Computed values

hybrid DFT (HSE06) run on (001) filled β-Mn-type Mo3Pd2N surface, 5.1 Å slab finished: WF = 4.27 eV
BLYP run on (110) Mg2Y3Ag surface in P4/mmm, no. 123, 10.4 Å slab finished: WF = 2.45 eV
DFT (PBEsol) run on (110) ScHfN2 surface in P4/mmm, no. 123, 4.5 Å slab finished: WF = 2.23 eV
optB88-vdW run on Mg2LaPd in Cmcm, (001) surface, 12.4 Å film finished: WF = 3.32 eV
DFT (PBEsol) run on Ta2WCu in P4/mmm, (110) surface, 9.2 Å film finished: WF = 4.85 eV
DFT (r2SCAN) run on (10-10) Ti2Ni3Cu3 surface in R32, no. 155, 5.9 Å slab finished: WF = 4.35 eV
rev-vdW-DF2 run on (100) MgHfZn surface in P4/nmm, no. 129, 6.4 Å slab finished: WF = 3.79 eV
BLYP run on RuNi2Cu in R3m, (11-20) surface, 5.1 Å film finished: WF = 3.95 eV
hybrid DFT (HSE06) run on Y2Pt4InAl, slab model of the (10-10) surface, thickness ≈ 8 Å, Ag substituted for the outermost Pt finished: WF = 3.49 eV
DFT (r2SCAN) run on (110) Ti3SiO surface in Cmcm, no. 63, 11.9 Å slab finished: WF = 3.65 eV
DFT (r2SCAN) run on (100) Fe2Pd8Al surface in C2/m, no. 12, 6.6 Å slab finished: WF = 4.40 eV
DFT (r2SCAN) run on Mg4NiCu2 in R-3m, (0001) surface, 7.0 Å film finished: WF = 3.32 eV
hybrid DFT (HSE06) run on (010) ZrMoN2 surface in Pnma, no. 62, 6.1 Å slab finished: WF = 3.66 eV
DFT (PBEsol) run on MnCoNiSe3, Cl substituting for Se (next to 2 Mn and 3 Ni) in a sheet, 1 of 18 replaced (remark: doubtful) finished: WF = 4.81 eV
DFT (PBEsol) run on (110) AgCu5Zn4 surface in P4/mmm, no. 123, 4.2 Å slab (remark: doubtful: the cells may differ in a second way, such as a distortion that only some of them made, so their differences needn't come from the stated change) finished: WF = 4.53 eV
DFT (PBEsol) run on (101) PdZnIn4 surface in P4/mmm, no. 123, 14.8 Å slab finished: WF = 4.10 eV
HSE03+SOC run on (100) W2CoPt surface in I4/mmm, no. 139, 7.5 Å slab finished: WF = 4.57 eV
HSE12 run on (100) NiIn2 surface in Fddd, no. 70, 7.9 Å slab finished: WF = 4.02 eV
r2SCAN+rVV10 run on Fe3CoNi6 in P21/m, (010) surface, 6.0 Å film finished: WF = 5.01 eV
DFT (r2SCAN) run on (10-10) CoPt2Ni3 surface in P-3m1, no. 164, 9.1 Å slab finished: WF = 4.91 eV
GAM run on (110) V2Pt surface in I4/mmm, no. 139, 9.3 Å slab finished: WF = 4.34 eV
DFT (PBEsol) run on CrMnSe4, neutral Mn monovacancy in a sheet, 36-atom host supercell finished: WF = 5.44 eV
MS0 run on (11-20) RhAl3 surface in P6_3/mmc, no. 194, 4.3 Å slab finished: WF = 4.67 eV
AM05 run on Mg4PtPdGe2, (11-20) film, about 9 Å thick finished: WF = 3.78 eV